Computed values

Cs2MgI2Cl2 (I4/mmm, tetragonal); r²SCAN; one-third of the trace of the high-frequency dielectric tensor 2.986; long-wavelength index of refraction (isotropic average) 1.728; extraordinary minus ordinary refractive index 0.009
BaSrCaB2O6 (Cm); LDA; one-third of the trace of the high-frequency dielectric tensor 3.365; long-wavelength index of refraction (isotropic average) 1.834
RbIO3 (R3m), on the lattice of KIO3; r²SCAN; one-third of the trace of the high-frequency dielectric tensor 3.556; long-wavelength index of refraction (isotropic average) 1.886; extraordinary minus ordinary refractive index -0.143
Te2SeSO8 (Cm, monoclinic), (010) in-plane biaxial strain of +1%; HLE16; one-third of the trace of the high-frequency dielectric tensor 4.009; long-wavelength index of refraction (isotropic average) 2.002
RaS (P63/mmc); r²SCAN; one-third of the trace of the high-frequency dielectric tensor 4.420; long-wavelength index of refraction (isotropic average) 2.102; extraordinary minus ordinary refractive index 0.118
ordered KLiS0.5Se0.5 (P4mm, tetragonal); GGA-PBEsol; one-third of the trace of the high-frequency dielectric tensor 3.932; long-wavelength index of refraction (isotropic average) 1.983; extraordinary minus ordinary refractive index -0.042
lime (CaO); AM05; one-third of the trace of the high-frequency dielectric tensor 3.843; long-wavelength index of refraction (isotropic average) 1.960; extraordinary minus ordinary refractive index 0.000; vs measured: electronic permittivity 3.33 (rocksalt), refractive index 1.84 (NaCl type, average over various wavelengths)
MgLiAgTiSe4 (I-4, tetragonal); r2SCAN+D3(BJ)-ATM; one-third of the trace of the high-frequency dielectric tensor 6.156; long-wavelength index of refraction (isotropic average) 2.481
Sr3Sc2Au2O5Se2 (I4/mmm, tetragonal); r2SCAN+D3(BJ) (remark: doubtful); one-third of the trace of the high-frequency dielectric tensor 6.252; long-wavelength index of refraction (isotropic average) 2.500
CaSnO3 (R-3), +2% biaxial strain in the (0001) plane, other dimensions held; r2SCAN+D3(BJ)-ATM; one-third of the trace of the high-frequency dielectric tensor 3.635; long-wavelength index of refraction (isotropic average) 1.907; extraordinary minus ordinary refractive index -0.105
CsCuCdS2 (Cmme); AK13; one-third of the trace of the high-frequency dielectric tensor 3.951; long-wavelength index of refraction (isotropic average) 1.988
ordered Ga0.5Al0.5P (C2/m, monoclinic), pressurized to 1 GPa; r²SCAN (remark: doubtful); one-third of the trace of the high-frequency dielectric tensor 10.28; long-wavelength index of refraction (isotropic average) 3.207
RaPbSeO6 (P312, trigonal), at the lattice parameters of RaPbTeO6; GGA-PBEsol (remark: doubtful); one-third of the trace of the high-frequency dielectric tensor 4.473; long-wavelength index of refraction (isotropic average) 2.115
Cs3NaSe (Pm-3m, cubic); GGA-PBEsol (remark: doubtful); one-third of the trace of the high-frequency dielectric tensor 8.157; long-wavelength index of refraction (isotropic average) 2.856
CsAuCdSe2 (Cmme, orthorhombic); GGA-PBEsol; one-third of the trace of the high-frequency dielectric tensor 6.001; long-wavelength index of refraction (isotropic average) 2.450
Si2CN4 (Aea2), -1% biaxial strain in the (001) plane; EV93; one-third of the trace of the high-frequency dielectric tensor 3.400; long-wavelength index of refraction (isotropic average) 1.844